reaction RhF(CO)2(g) → RhF(CO)(g) + CO(g) by B2GP-PLYP-D3(BJ)//ωB97X-D3(BJ) (remark: not checked against measurements; a ground state's spin is unsure) -> bond dissociation energy (BDE) at 0 K 2.06 eV
clean ruthenium (0001) surface, ordered monolayer of the carboxylic acid C11H5F17O2 (R-COOH → RCOO* + ½ H2, R = 1H,1H,2H,2H-perfluorodecyl), coverage 2.27 molecules nm⁻², 1 per surface cell by r2SCAN+rVV10 on rev-vdW-DF2 geometries (remark: this kind of calculation missed its lab check; such changes were mostly too negative) -> work function shift relative to the uncoated surface -0.73 eV
pristine Cu(111), HfCl4 adsorbed on a full inhibitor layer of 1-octanethiol (bound by OctSH → C8H17S* + ½ H2; 6.1 per nm²), less one molecule per cell,, 1.48 nm² periodic slab model by r2SCAN+rVV10 -> closest Cl···H contact, Cl of the molecule to H of an inhibitor 2.90 Å, z-position of the precursor Hf relative to the top heavy atom of the undisturbed layer 1.6 Å, sum of the Bader net atomic charges over the adsorbed molecule 0.01 e
Cl substituting for Co at the Σ9 (221)[1-10] symmetric tilt grain boundary in fluorite CoSi2, 0.79 solute atoms/nm² by r2SCAN -> nearest-neighbor Cl-Si distance (shortest) 2.33 Å, Bader charge q_B of the Cl impurity -0.88 e, change in grain boundary normal expansion with respect to the clean boundary 0.08 Å
amorphous SiO2 with 4.1 OH per nm², reaction O-H* + Hf(NEtMe)4 → O-Hf(NEtMe)3* + HNEtMe (Hf(NEtMe)4 = tetrakis(ethylmethylamido)hafnium) at a full inhibitor layer of acetic acid (bound by AcOH + OH* → C2H3O2* + H2O; 3.4 per nm²), less one molecule per cell,, 1.45 nm² cell, gas at 10 Pa by transition-state theory on optB88-vdW//r2SCAN+rVV10 (remark: not checked against measurements; from a constrained structure, not a true saddle; one patch of a glass that a learned potential made; the separated products may be too high; the slab has a lower form; with estimated vibrations) -> log10(net TOF / s⁻¹) at 150 °C, without competing reactions 4.1, log10(net TOF / s⁻¹) at 250 °C, without competing reactions 3.0, log10(net TOF / s⁻¹) at 350 °C, without competing reactions 1.3
Ir(cyclo[CH2CHCHCHCHCH])(MeCp) adsorbed on Ir(111) by optB88-vdW//rev-vdW-DF2 (remark: the same calculation in rev-vdW-DF2 missed its lab check) -> E_form (ref. Ir(s), CH4(g), H2(g)) 10.19 eV
reduced-density amorphous InGaZnO4 (ρ = 4.75 g cm⁻³), O atom (bonded to 1 In, 1 Ga and 1 Zn; 3.39 Å from the defect) at an O vacancy holding one H (charge +1; as H on metal; the missing O was bonded to 2 Ga and 1 Zn; nearest metals Zn at 2.0 Å, Ga at 2.5 Å, Ga at 3.3 Å, In at 3.6 Å and In at 3.7 Å) by r2SCAN (remark: such values missed their lab check; a learned potential made the glass; includes a lasting rearrangement of the glass) -> ¹⁷O quadrupolar coupling constant C_Q 5.73 MHz, η_Q 0.42
unsupported ultrathin film of alpha-phase Al2O3 (corundum, R-3c) consisting of 12 cation layers parallel to (10-10), indexed with a = 4.8 Å, b = 4.8 Å, c = 13.0 Å, clean slab biaxially strained by +2% by r2SCAN+rVV10 (remark: not checked against measurements) -> avg. cation Bader charge, cation layer no. 1 from surface, avg. of both faces 2.47 e, avg. cation Bader charge, cation layer no. 2 from surface, avg. of both faces 2.52 e, avg. cation Bader charge, cation layer no. 3 from surface, avg. of both faces 2.52 e, avg. cation Bader charge, cation layer no. 4 from surface, avg. of both faces 2.52 e, avg. cation Bader charge, cation layer no. 5 from surface, avg. of both faces 2.52 e, avg. cation Bader charge, cation layer no. 6 from surface, avg. of both faces 2.52 e
TiSi2(001) (Strukturbericht C54, clean surface), N atom (in N2; bonded to N, and to Ti of the surface) of reacted N2O (split into N2 (on Ti) and O (on Si and Ti)), adsorbed at an areal density of 0.64/nm² by r2SCAN+rVV10 (remark: the thin slab distorts; the surface is metastable, as it has a lower form; other products may be lower) -> d(N–N) 1.11 Å, adsorbate–surface N–Ti bond length 2.13 Å, height above the topmost non-hydrogen atom of the adsorbate-free surface 2.1 Å
gaseous BCl3(OMe2)⁺, doublet, cation of: trichloro(dimethyl ether)boron by ωB97X-D3(BJ) -> maximum Hirshfeld spin population ρ_s(Cl) 0.49, Hirshfeld spin population on the dimethyl ether ligand 0.01
diamond cubic Si (Fd-3m), complex of an indium substitutional and a gold substitutional, total spin moment of 1 μB in the -1 charge state and 0 μB in the -2 charge state by r2SCAN (remark: one charge would lose its carrier to a band; such values missed their lab check) -> reorganisation energy λ for q = -1, starting at the q = -2 equilibrium geometry 0.08 eV, dimensionless Huang–Rhys coupling constant S for the defect relaxing in charge state -1 from its charge -2 geometry 5.7, effective phonon energy ħΩ in charge state -1, along the -1/-2 configuration coordinate 14 meV, reorganisation energy λ for q = -2, starting at the q = -1 equilibrium geometry 0.11 eV, dimensionless Huang–Rhys coupling constant S for the defect relaxing in charge state -2 from its charge -1 geometry 7.7, effective phonon energy ħΩ in charge state -2, along the -1/-2 configuration coordinate 14 meV
wurtzite AlN co-doped with Zn (8.33% of cation sites) and Ti (8.33% of cation sites), (0001) thin film under -2% biaxial strain, one quasirandom Al40Zn4Ti4N48 supercell by LDA (remark: not checked against measurements) -> static relative permittivity ε_r normal to c at constant strain 8.86, ε_zz (static, z ∥ c) at constant strain 11.19
baddeleyite-type HfO2, technetium-on-hafnium substitution, total spin moment of 0 μB in the +3 charge state and 1 μB in the +2 charge state by HISS (remark: such values missed their lab check) -> PL FWHM (0 K, electron capture, initial charge +3) 0.53 eV
wurtzite ZnO, carbon-on-oxygen substitution, 1×10^20 uncharged defects per cm³, each with 2 unpaired electrons by PBEsol (partly with r2SCAN force constants) + T-matrix and Boltzmann transport (remark: the same calculation in r2SCAN missed its lab check; leaves out scattering by the defect's spin or reorientation; the change in the bonds probably reaches beyond the atoms calculated; from a small supercell, whose images affect the defect strongly) -> average phonon-defect scattering rate at 1.5 THz due to force-constant changes only 4.4 ns⁻¹, average phonon-defect scattering rate at 2 THz due to force-constant changes only 15 ns⁻¹, average phonon-defect scattering rate at 3 THz due to force-constant changes only 24 ns⁻¹, average phonon-defect scattering rate at 4 THz due to force-constant changes only 18 ns⁻¹
Mo (Im-3m), relaxed [100] tensile loading at a fixed hydrostatic pressure of −2 GPa, stress and strain measured from equilibrium at that pressure by r2SCAN -> enthalpy change ΔH at a tensile strain of 1% 1.9 meV atom⁻¹, enthalpy change ΔH at a tensile strain of 2.5% 11.6 meV atom⁻¹, enthalpy change ΔH at a tensile strain of 5% 44.5 meV atom⁻¹, enthalpy change ΔH at a tensile strain of 7.5% 94.8 meV atom⁻¹, enthalpy change ΔH at a tensile strain of 10% 157.6 meV atom⁻¹, enthalpy change ΔH at a tensile strain of 12.5% 227.6 meV atom⁻¹
the gas-phase dissociation Co(SiH3) → Co + SiH3 by CCSD(T)//ωB97X-D3(BJ) (remark: not checked against measurements) -> bond dissociation energy (BDE) at 0 K 2.57 eV